Simulation summary

A two-dimensional structure of TiHf2S6 [P-31m, no. 162] (2-layer stack) was studied in HSE06, where its electron affinity χ equals 5.21 eV.
Within TM, a film with its surfaces parallel to the (100) planes of K2NaNbSe4 (about 12 Å thick, orientation given in the ordered crystal's axes, with sulfur in place of the outermost selenium) (remark: doubtful: the cell isn't fully relaxed) is found to have an electron affinity χ of 3.70 eV.
Within r²SCAN, the (010) surface of SrMn2F6 [C2/m] (6.1 Å film) (remark: not the ground state) is found to have an electron affinity χ of 1.75 eV.
A film with its surfaces parallel to the (11-20) planes of ordered Ba0.8Ca0.2Te (~10 Å thick ({110} of the parent cubic lattice), outermost Ba replaced by Pb) was studied in HSE06, where its electron affinity χ equals 4.06 eV.
Within HSE06, Mg2AgGaSe4(100) [I-42m, no. 121] (14.9 Å thick) is found to have an electron affinity χ of 4.66 eV.
The (100) surface of Zn2SiF8 [C2/m] (8.7 Å film) was studied in AM05, where its electron affinity χ equals 3.76 eV.
ordered PbSn2S1.5Se1.5(110) [P2/m, no. 10] (10.8 Å thick) was studied in r²SCAN, where its electron affinity χ equals 4.18 eV.
The (110) surface of CdSn4Se5 [I4/mmm] (11.8 Å film) was studied in GGA-PBEsol, where its electron affinity χ equals 4.02 eV.
Within r²SCAN, Al2BPAs2(11-20) [P3m1, no. 156] (9.4 Å thick) is found to have an electron affinity χ of 4.35 eV.
A two-dimensional structure of ZnS2C2O6F6 [R-3, no. 148] (layer count 1) was studied in r²SCAN+rVV10, where its electron affinity χ equals 1.48 eV.
Within HSE06, RaCd2P2(11-20) [P-3m1, no. 164] (6.6 Å thick) is found to have an electron affinity χ of 3.04 eV.
FrLuS2(11-20) [P63/mmc, no. 194] (9.9 Å thick) was studied in r²SCAN, where its electron affinity χ equals 1.53 eV.
Within HSEsol, the (100) surface of CaMnF6 [C2/m] (7.8 Å film) is found to have an electron affinity χ of 5.63 eV.
Within OFR2, CuInO3(11-20) [R3m, no. 160] (10.2 Å thick) (remark: doubtful: the cells may differ in a second way, such as a distortion that only some of them made, so their differences needn't come from the stated change) is found to have an electron affinity χ of 5.56 eV.
Pb2HgS3(100) [C2/m, no. 12] (6.0 Å thick) was studied in r²SCAN+SOC, where its electron affinity χ equals 4.61 eV.
A two-dimensional structure of cadmium(II) bromide [R-3m, no. 166] (2-layer stack) was studied in MVS, where its electron affinity χ equals 3.48 eV.